[PBEsol] monoclinic Co1 Ir1 Ni2 Si4 in Pm, keeping the IrPtNi2Si4 lattice: avg. NN distance r_NN = 2.331 angstrom, average nearest-neighbor distance at the 10-coordinate Co site = 2.550 angstrom
[PBE+D3(BJ)] tetragonal palladium diarsenide in I4/mmm, +2.4% biaxial (001) strain at constant perpendicular cell length: avg. NN distance r_NN = 2.721 angstrom, d_min(Pd–first shell) = 2.721 angstrom, distance from palladium to the furthest atom in its first coordination sphere = 3.060 angstrom
[PBEsol] trigonal Al1 In2 N6 Sc3 in P31m, keeping the Ga3AlIn2N6 lattice: avg. NN distance r_NN = 1.947 angstrom, average nearest-neighbor distance at the 4-coordinate Sc site = 2.015 angstrom
[PBE+D3(BJ)] 1T-TiTe2 in P-3m1, on the lattice of ZrTe2: avg. NN distance r_NN = 2.792 angstrom, average nearest-neighbor distance at the 6-coordinate Ti site = 2.792 angstrom
[r2SCAN] monoclinic ordered KSn0.5Ge0.5Br3 in Pm, keeping the K2SnGeCl6 lattice: avg. NN distance r_NN = 2.701 angstrom, avg. 1NN shell distance (Br site) = 2.566 angstrom
[r2SCAN] orthorhombic N3 Nb1 Ta1 Ti1 in Amm2, keeping the TaNbVN3 lattice: avg. NN distance r_NN = 2.170 angstrom, average nearest-neighbor distance at the 6-coordinate Ti site = 2.166 angstrom
[LDA] ScInN2 in C2/m, +2.25% biaxial strain in the (001) plane, other dimensions held: avg. NN distance r_NN = 2.260 angstrom, d_min(N–first shell) = 2.219 angstrom, distance from nitrogen to the furthest atom in its first coordination sphere = 2.362 angstrom
[PBE] rhombohedral Mo1 O6 V3 in R3, +2.4% strain along the [0001] axis, no transverse cell relaxation (remark: doubtful): avg. NN distance r_NN = 1.994 angstrom, d_min(Mo–first shell) = 2.077 angstrom, distance from molybdenum to the furthest atom in its first coordination sphere = 2.125 angstrom
[PBEsol] rock-salt lithium chloride in Fm-3m, +3% biaxial (111) strain at constant perpendicular cell length: avg. NN distance r_NN = 2.581 angstrom, d_min(Cl–first shell) = 2.581 angstrom, distance from chlorine to the furthest atom in its first coordination sphere = 2.581 angstrom
[r2SCAN] monoclinic Ga5 In1 N6 in Cm, +3% strain along the [001] axis, no transverse cell relaxation: avg. NN distance r_NN = 1.977 angstrom, d_min(N–first shell) = 1.925 angstrom, distance from nitrogen to the furthest atom in its first coordination sphere = 2.176 angstrom
[PBEsol] Cs2RuCl6 in Fm-3m, +1.5% uniaxial strain along [001], other dimensions held: avg. NN distance r_NN = 2.602 angstrom, d_min(Cs–first shell) = 3.575 angstrom, distance from cesium to the furthest atom in its first coordination sphere = 3.599 angstrom
[PBEsol] monoclinic Co1 Ru1 in Pm, +1.5% biaxial (001) strain at constant perpendicular cell length: avg. NN distance r_NN = 2.532 angstrom, d_min(Ru–first shell) = 2.531 angstrom, distance from ruthenium to the furthest atom in its first coordination sphere = 2.648 angstrom